1. NaLuPo2 [R-3m]: r²SCAN band gap E_g neglecting spin-orbit coupling (r2SCAN) 1.35 eV
2. Sr3Pd2Sb4 [C2/m]: r2SCAN+rVV10 ε_2^inter(0.5 eV) 8.6, ε_2^inter(0.75 eV) 6.7, ε_2^inter(1 eV) 6.4, ε_2^inter(1.25 eV) 6.9, ε_2^inter(1.5 eV) 11, ε_2^inter(2 eV) 17
3. Mg2Rh5ZnB2 [P4/mbm]: r²SCAN plasma energy 4.76 eV, Fermi velocity v_F (rms) 6.07 ×10⁵ m/s, bulk resistivity × electron mean free path 13.6 ×10⁻¹⁶ Ω m², lowest plasma frequency ω_p 3.33 eV, Drude plasma energy (maximum over directions) 6.76 eV, best-axis ρλ 6.97 ×10⁻¹⁶ Ω m²
4. FrTl5Cl6 [C2/m]: r2SCAN + spin-orbit coupling r2SCAN+SOC band gap 2.95 eV
5. Y(CH3ON)2(HCO2)3 [C2]: r²SCAN calculated electronic band gap 5.15 eV
6. Cs2Cu2IrO6 [R-3m]: r2SCAN+U DOS at the Fermi level (SOC included) 0.43 per eV per atom
7. Ag6Au5Ga [C2/m]: r²SCAN DOS at the Fermi level 0.27 per eV per atom
8. AgPt2S4 [Fd-3m]: r²SCAN average partial charge on silver by Bader partitioning 0.43 e, average partial charge on platinum by Bader partitioning 0.50 e, average partial charge on sulfur by Bader partitioning -0.36 e
9. K2LaYS4 [P2/m]: r2SCAN+rVV10 number of 3p electrons per potassium atom in filled states 6.0, occupied K 3p band center relative to the valence band maximum -12.55 eV, number of 5d electrons per lanthanum atom in filled states 1.8, number of 4f electrons per lanthanum atom in filled states 0.2, occupied La 4f band center relative to the valence band maximum -0.71 eV, number of 4d electrons per yttrium atom in filled states 1.7
10. LiLa2WO6 [P21/c]: r2SCAN+U formation energy per atom -3.09 eV per atom
11. Ti2PdCu3Al2 [P-4m2]: r²SCAN C11 266 GPa, C12 57.3 GPa, C13 141 GPa, C33 187 GPa, C44 106 GPa, C66 24.5 GPa
12. PbAc2NiO6 [C2/m]: r2SCAN+U AFM–PM transition temperature T_N 35 K, mean-field transition temperature T_MF 60 K, θ_CW -109 K, magnon energy bandwidth 24 meV, maximum magnon velocity 15 km s⁻¹, velocity of the slowest spin waves 5.0 km s⁻¹